Calculated properties

At the DFT (r2SCAN) level, Bi2SrO6(11-20) surface in P-31m (8.4 Å thick) shows an average nearest-neighbour interatomic distance of 2.111 angstrom, a distance between the top and bottom atomic planes of the slab of 7.590 angstrom and a minimum interatomic distance of 1.965 angstrom.
According to hybrid DFT (HSE06), Mg2CaS3(11-20) surface in P-3m1 (9.4 Å thick) has an average nearest-neighbour interatomic distance of 2.555 angstrom, a distance between the top and bottom atomic planes of the slab of 7.781 angstrom and a minimum interatomic distance of 2.444 angstrom.
According to DFT-PBEsol, RbO2F2(010) surface in C2/m (8.8 Å thick) has an average nearest-neighbour interatomic distance of 1.807 angstrom, a distance between the top and bottom atomic planes of the slab of 5.873 angstrom and a minimum interatomic distance of 1.166 angstrom.
According to DFT (r2SCAN), CuAg4(101) surface in I4/m (10.0 Å thick) has an average nearest-neighbour interatomic distance of 2.739 angstrom, a distance between the top and bottom atomic planes of the slab of 9.184 angstrom and a minimum interatomic distance of 2.694 angstrom.
At the DFT (r2SCAN) level, the (11-20) surface of W6Ag in R-3 (11.9 Å film) shows an average nearest-neighbour interatomic distance of 2.686 angstrom, a distance between the top and bottom atomic planes of the slab of 10.85 angstrom and a minimum interatomic distance of 2.656 angstrom.
According to DFT (r2SCAN), GaNi2Ge2(100) surface in Pmmn (4.0 Å thick) has an average nearest-neighbour interatomic distance of 2.385 angstrom, a distance between the top and bottom atomic planes of the slab of 2.276 angstrom and a minimum interatomic distance of 2.346 angstrom.
According to DFT (r2SCAN), the (110) surface of Sc2RuSn in P4/mmm (6.8 Å film) has an average nearest-neighbour interatomic distance of 2.821 angstrom, a distance between the top and bottom atomic planes of the slab of 4.939 angstrom and a minimum interatomic distance of 2.616 angstrom.
According to DFT (r2SCAN), Ni2ZrCaSb2(11-20) surface in R3m (8.7 Å thick) has an average nearest-neighbour interatomic distance of 2.558 angstrom, a distance between the top and bottom atomic planes of the slab of 6.982 angstrom and a minimum interatomic distance of 2.444 angstrom.
According to DFT (r2SCAN), Mo2ZrSiC4(11-20) surface in P3m1 (8.5 Å thick) has an average nearest-neighbour interatomic distance of 1.947 angstrom, a distance between the top and bottom atomic planes of the slab of 7.073 angstrom and a minimum interatomic distance of 1.784 angstrom.
According to hybrid DFT (HSE06), hafnium zirconate(110) surface in I4_1/amd (5.3 Å thick) has an average nearest-neighbour interatomic distance of 2.108 angstrom, a distance between the top and bottom atomic planes of the slab of 3.575 angstrom and a minimum interatomic distance of 2.049 angstrom.
According to r2SCAN+D3(BJ), a free-standing 2D crystal of Mo2NbSe6 in Cm (thickness of 2 layers) has an average nearest-neighbour interatomic distance of 2.536 angstrom, an out-of-plane distance between the outermost atoms of 9.731 angstrom and an average spacing between adjacent layers of 6.364 angstrom.
According to DFT-PBEsol, NiCoFe3(11-20) surface in R3m (3.7 Å thick) (remark: not the ground state) has an average nearest-neighbour interatomic distance of 2.336 angstrom, a distance between the top and bottom atomic planes of the slab of 2.461 angstrom and a minimum interatomic distance of 2.196 angstrom.
At the r2SCAN+D3(BJ) level, a sheet of ZrNbSe4 in P2/m (1 layer) shows an average nearest-neighbour interatomic distance of 2.628 angstrom, an out-of-plane distance between the outermost atoms of 3.245 angstrom, a lattice parameter a of 3.631 angstrom and a unit cell dimension b of 6.312 angstrom.
According to DFT-PBEsol, SnAu9(100) surface in C2/m (9.3 Å thick) has an average nearest-neighbour interatomic distance of 2.771 angstrom, a distance between the top and bottom atomic planes of the slab of 7.938 angstrom and a minimum interatomic distance of 2.727 angstrom.
According to DFT (r2SCAN), MoTa3(010) surface in Immm (4.6 Å thick) has an average nearest-neighbour interatomic distance of 2.665 angstrom, a distance between the top and bottom atomic planes of the slab of 2.233 angstrom and a minimum interatomic distance of 2.585 angstrom.
At the DFT (r2SCAN) level, In2Pd4ZrHf(11-20) surface in P-6m2 (11.2 Å thick) shows an average nearest-neighbour interatomic distance of 2.704 angstrom, a distance between the top and bottom atomic planes of the slab of 9.469 angstrom and a minimum interatomic distance of 2.635 angstrom.
According to DFT (r2SCAN), V2Ga2O7(010) surface in C2/m (4.3 Å thick) has an average nearest-neighbour interatomic distance of 1.824 angstrom, a distance between the top and bottom atomic planes of the slab of 3.046 angstrom and a minimum interatomic distance of 1.772 angstrom.
According to DFT-PBEsol, CoFe2(11-20) surface in P-6m2 (6.1 Å thick) (remark: doubtful) has an average nearest-neighbour interatomic distance of 2.340 angstrom, a distance between the top and bottom atomic planes of the slab of 5.132 angstrom and a minimum interatomic distance of 2.315 angstrom.
At the hybrid DFT (HSE06) level, Y2MgBaO5(100) surface in Immm (3.8 Å thick) shows an average nearest-neighbour interatomic distance of 2.195 angstrom, a distance between the top and bottom atomic planes of the slab of 2.573 angstrom and a minimum interatomic distance of 2.115 angstrom.
At the hybrid DFT (HSE06) level, Rb4CsBr5(110) surface in I4/mmm (6.9 Å thick) shows an average nearest-neighbour interatomic distance of 3.444 angstrom, a distance between the top and bottom atomic planes of the slab of 3.735 angstrom and a minimum interatomic distance of 3.416 angstrom.
At the DFT-PBEsol level, the (110) surface of Rh4CoGa5 in P4/mmm (6.3 Å film) shows an average nearest-neighbour interatomic distance of 2.514 angstrom, a distance between the top and bottom atomic planes of the slab of 4.441 angstrom and a minimum interatomic distance of 2.369 angstrom.
At the hybrid DFT (HSE06) level, the (11-20) surface of FrKCl2 in R-3m (9.3 Å film) shows an average nearest-neighbour interatomic distance of 3.168 angstrom, a distance between the top and bottom atomic planes of the slab of 7.447 angstrom and a minimum interatomic distance of 3.032 angstrom.
At the hybrid DFT (HSE06) level, HfBaSe3(001) surface in Cmcm (13.0 Å thick) shows an average nearest-neighbour interatomic distance of 2.711 angstrom, a distance between the top and bottom atomic planes of the slab of 11.33 angstrom and a minimum interatomic distance of 2.526 angstrom.
According to hybrid DFT (HSE06), HgAgSI(010) surface in P2_12_12_1 (3.8 Å thick) has an average nearest-neighbour interatomic distance of 2.485 angstrom, a distance between the top and bottom atomic planes of the slab of 2.027 angstrom and a minimum interatomic distance of 2.354 angstrom.
According to DFT (r2SCAN), rhodium monoboride(10-10) surface in P6_3/mmc (11.6 Å thick) has an average nearest-neighbour interatomic distance of 2.087 angstrom, a distance between the top and bottom atomic planes of the slab of 10.51 angstrom and a minimum interatomic distance of 1.955 angstrom.
According to DFT (r2SCAN), Mo2Ta3(110) surface in I4/mmm (4.5 Å thick) has an average nearest-neighbour interatomic distance of 2.604 angstrom, a distance between the top and bottom atomic planes of the slab of 2.166 angstrom and a minimum interatomic distance of 2.592 angstrom.
At the DFT-PBEsol level, a (010)-oriented slab of NbTa2P (film thickness ~14 Å, plane indexed on the ordered lattice, Zr replacing the outermost Nb atoms) shows an average nearest-neighbour interatomic distance of 2.534 angstrom, an out-of-plane distance between the outermost atoms of 13.39 angstrom and a distance from a substituted site to the nearest host atom in the film of 2.571 angstrom.
At the DFT (r2SCAN) level, NbCs2Br2I4(001) surface in C2/m (13.1 Å thick) shows an average nearest-neighbour interatomic distance of 2.945 angstrom, a distance between the top and bottom atomic planes of the slab of 10.09 angstrom and a minimum interatomic distance of 2.540 angstrom.
At the DFT-PBEsol level, Zn6MnMg(010) surface in Amm2 (12.4 Å thick) shows an average nearest-neighbour interatomic distance of 2.541 angstrom, a distance between the top and bottom atomic planes of the slab of 11.59 angstrom and a minimum interatomic distance of 2.436 angstrom.
At the DFT (r2SCAN) level, Cu2Pd2Ba3(010) surface in C2/m (6.6 Å thick) shows an average nearest-neighbour interatomic distance of 2.796 angstrom, a distance between the top and bottom atomic planes of the slab of 4.716 angstrom and a minimum interatomic distance of 2.438 angstrom.
At the DFT-PBEsol level, InFeZr2(110) surface in P4/mmm (6.7 Å thick) shows an average nearest-neighbour interatomic distance of 2.739 angstrom, a distance between the top and bottom atomic planes of the slab of 4.649 angstrom and a minimum interatomic distance of 2.519 angstrom.
According to DFT (r2SCAN), TiWC2(10-10) surface in P31m (14.8 Å thick) has an average nearest-neighbour interatomic distance of 2.025 angstrom, a distance between the top and bottom atomic planes of the slab of 13.76 angstrom and a minimum interatomic distance of 1.869 angstrom.